Computed values

CdMgO4Zn2 (Pm) / r2SCAN+D3(BJ) (remark: doubtful: it includes the strain energy of another functional's geometry) / formation energy per atom: -1.8 eV/atom
NaZnAs (P4/nmm), neutral Zn vacancy, 24-atom cell, from the pure elements / revPBE+D3(BJ) (remark: doubtful: it includes the strain energy of another functional's geometry) / E_form: 1.5 eV
SiV2MoO10 (P-4) / LDA+U (remark: doubtful) / average electron effective mass: 1.97 m₀
HfTi3O8 (P2/m), Cl substituting for O (site 3 of 4), 12.5% Cl / MS2 / net spin magnetization integrated over the cell: 1 μ_B / largest local magnetic moment (spin contribution): 0.359 μ_B
GeSiSn2 (R3m), indium replacing germanium (In_Ge), 25% In-doped / DFT-LDA / electronic DOS in a window of about ±0.4 eV centered on the Fermi energy: 0.197 states/eV per atom
InN3Sc2 (Immm), lead replacing scandium (Pb_Sc), on 1 of 10 sublattice sites / optB86b-vdW (remark: doubtful: it includes the strain energy of another functional's geometry) / substitutional energy: 7.2 eV
(001)-oriented beta-Bi2O3 surface, slab thickness = 5.5 Å / DFT (PBEsol) / mean nearest-neighbor separation: 2.115 Å / vertical distance between the film's topmost and bottommost nuclei: 4.839 Å / minimum atomic pair distance r_min: 2.087 Å
Bi8Se3Te3 (C2/m) / DFT (PBE) / volume: 34 Å³/atom
Cu3Se2 (P-421m) / DFT (PBEsol) / unit-cell edge length a: 6.236 Å / cell parameter along the c axis: 4.336 Å [experiment: a = 6.402, c = 4.276 Å (umangite, tetragonal)]
(110)-oriented TaW surface (Cmme), slab thickness = 7.9 Å / DFT (PBEsol) / work function: 4.1 eV
AlN3ScY (P3m1), neutral yttrium vacancy (V_Y), 24 atoms per supercell, pure elements as reference / DFT (PBEsol) / E_form: 7.9 eV
pyrite-type CdS2 (Pa-3), Cl substituting for S, 12.5% Cl / DFT (PBEsol) / unit-cell edge length a: 6.327 Å / average nearest-neighbor distance at the doped site: 2.666 Å / relative variation of the volume per atom: 1.905 %
(100)-oriented BeCdP4Sn2 surface (I-4), slab thickness = 5.7 Å / PBE+D3 / VBM depth below vacuum: 4.5 eV
Pt2Mo-type VNi2 (Immm), (001) surface, 3.7 Å film / DFT (PBEsol) / electronic DOS in a window of about ±0.2 eV centered on the Fermi energy: 1.963 states/eV per atom
Al3AsPSb (Cm) / DFT (PBEsol) / unit-cell edge length a: 13.51 Å / b lattice parameter: 4.075 Å / cell parameter along the c axis: 5.754 Å
(10-10)-oriented NZr surface (P63/mmc), slab thickness = 11.0 Å / r2SCAN meta-GGA / electronic DOS in a window of about ±0.2 eV centered on the Fermi energy: 0.376 states/eV per atom